ordered AlSe$_{0.5}$S$_{0.5}$ (P$\bar{6}$m2), Cl-for-S substitution (Cl$_{S}$), 1 out of 18 | PBE+D3(BJ) (remark: doubtful) | cell spin magnetic moment: 0.500 μB | maximum atom-resolved spin moment: 0.006 μB
NaSr$_{2}$LaTi$_{4}$O$_{12}$ (P$\bar{4}$2m), neutral Ti on the Sr site (Ti$_{Sr}$) (20-fold site), 40-site supercell | DFT-PBE (remark: doubtful: the moment doesn't fit the electron count, so bands are partly filled on this k-mesh) | cell spin magnetic moment: 1.554 μB | maximum atom-resolved spin moment: 0.367 μB
GeI2, neutral I vacancy in a sheet, 36-atom cell | rSCAN | cell spin magnetic moment: 1 μB | maximum atom-resolved spin moment: 0.056 μB
NaLiTa$_{2}$O$_{6}$ (R3), neutral Li vacancy defect (Vac$_{Li}$), 40-site supercell | DFT-PBE | cell spin magnetic moment: 0.990 μB | maximum atom-resolved spin moment: 0.068 μB
BiTe (P-3m1), neutral Bi vacancy (site 2 of 3), 36-atom cell | PBE+D3(BJ) | cell spin magnetic moment: 1.014 μB | maximum atom-resolved spin moment: 0.056 μB
Sb$_{3}$GaSe$_{4}$Te$_{2}$, Br-for-Se substitution (Br$_{Se}$) (site 1 of 4) in a sheet, 1 out of 8 | DFT-PBE (remark: doubtful) | cell spin magnetic moment: 0.092 μB | maximum atom-resolved spin moment: 0.013 μB
ScInGaN3 (Imm2), neutral Ga vacancy, under -2.4% of biaxial strain in the (001) plane ({001} on the underlying tetragonal axes), 30-atom cell | DFT (LDA) | cell spin magnetic moment: 2.992 μB | maximum atom-resolved spin moment: 0.750 μB
Si5GeN8 (Cc), C substituting for N (site 8 of 8), 1 in 16 | AM05 | cell spin magnetic moment: 1 μB | maximum atom-resolved spin moment: 0.680 μB